When monoclinic Ti30Ta6C30O (P2/m) (treated as non-magnetic) is calculated with r²SCAN, the E_form is -1.00 eV per atom.
When tetragonal ThPd2Zn9 (I4_1/amd) is calculated with r²SCAN, the E_form is -0.39 eV per atom.
We ran r²SCAN on ThONH (P21/m) and found that its E_form is -2.20 eV per atom.
When monoclinic Y2W2O7 (Cm) is calculated with r²SCAN+rVV10, the E_form is -2.88 eV per atom.
When rhombohedral MgInGaO4 (R3m) is calculated with r²SCAN, the E_form is -2.25 eV per atom.
When tetragonal Zr4N5 (I4/m) is calculated with r²SCAN, the E_form is -1.79 eV per atom.
We ran r²SCAN on rhombohedral CdAlSbSe (R3m) and found that its E_form is -0.55 eV per atom.
When monoclinic SnTe5 (P2/m) is calculated with r²SCAN, the E_form is -0.04 eV per atom.
When cubic Li7AsN4 (P-43m) is calculated with r²SCAN, the E_form is -0.55 eV per atom.
We ran r²SCAN on orthorhombic Fe3Pd8 (Cmmm) and found that its E_form is -0.15 eV per atom.
We ran r²SCAN on tetragonal Nd5Ni2Sb (I4/mcm) and found that its E_form is -0.50 eV per atom.
When monoclinic Y3Cu4ScW8O32 (C2) is calculated with HSE06, the E_form is -2.28 eV per atom.
We ran r²SCAN on tetragonal FeCo4Al (P4/nmm) and found that its E_form is -0.24 eV per atom.
We ran r²SCAN+rVV10 on tetragonal Cs4TlBr6 (P4/mnc) and found that its E_form is -1.67 eV per atom.
We ran r²SCAN on monoclinic Ni3Ge4 (C2/m) and found that its E_form is -0.19 eV per atom.
When rhombohedral MgHfO3 (R-3) is calculated with HSE06, the E_form is -3.25 eV per atom.
When trigonal Ti2GeO6 (P-31m) is calculated with r²SCAN+U+rVV10, the E_form is -2.72 eV per atom.
We ran r²SCAN on tetragonal TaMo4 (I4/mmm) and found that its E_form is -0.12 eV per atom.
We ran r²SCAN on monoclinic K2Sb4O11 (C2/m) and found that its E_form is -1.67 eV per atom.
We ran r²SCAN+rVV10 on cubic AsTe (Fm-3m) and found that its E_form is 0.12 eV per atom.
We ran r²SCAN on monoclinic In3Se4 (C2/m) and found that its E_form is -0.64 eV per atom.
When rhombohedral MgSbO3 (R3) is calculated with r²SCAN, the E_form is -1.99 eV per atom.
We ran r²SCAN+rVV10 on BiSbO4 (P21/c) and found that its E_form is -1.56 eV per atom.
When orthorhombic ScAsTe (Pnma) is calculated with r²SCAN+rVV10, the E_form is -1.14 eV per atom.
When hexagonal HfN (P6_3/mmc) (treated as non-magnetic) is calculated with r²SCAN, the E_form is -1.77 eV per atom. Measurements on HfN (B1, Fm-3m) find a formation enthalpy of -88.2 kcal/mol (298 K).
We ran r²SCAN+U on orthorhombic BaV6O11 (Cmcm) and found that its E_form is -2.64 eV per atom.
We ran r²SCAN on orthorhombic Hf2N2S (Immm) and found that its E_form is -1.95 eV per atom.
We ran r²SCAN on triclinic Ti19O30 (P1) and found that its E_form is -3.18 eV per atom.
We ran r²SCAN+rVV10 on cubic perovskite BaPaO3 and found that its E_form is -3.48 eV per atom.
We ran r²SCAN on tetragonal LaPd2Cu (I4/mmm) and found that its E_form is -0.48 eV per atom.
We ran r²SCAN on orthorhombic NiCuSnSb (Pmma) and found that its E_form is -0.11 eV per atom.
When orthorhombic CaFe2O4 (Cmcm) is calculated with r²SCAN+U, the E_form is -2.17 eV per atom. Experimentally, CaFe2O4 (Pnma) has a formation enthalpy of -2.2517 eV/atom (single crystal, 298 K).